{"formula": "[Cu(SO₃)(H₂O)₃] in water", "case": "square pyramidal, doublet, ligand bound by 2 O; ligand, in any protonation state: sulfite", "xc": "ωB97M-V/SMD//B3LYP-D4 with 12 explicit outer waters", "total IAO charge of the explicit outer hydration shell [e]": 0.07}
{"formula": "aqueous [Cu(C2H6O7P2)(H2O)3]", "case": "square pyramidal, doublet, ligand bound by 2 phosphoryl O, protonated at alcohol O and phosphoryl O ×2; ligand, in any protonation state: 1-hydroxyethane-1,1-diphosphonate", "xc": "ωB97M-V/SMD//B3LYP-D4 with 12 explicit outer waters", "total IAO charge of the explicit outer hydration shell [e]": 0.12}